Computed values

HSE06 gives Y2SnTe4 in C2/m, #12 a calculated smallest direct gap of 1.489 eV.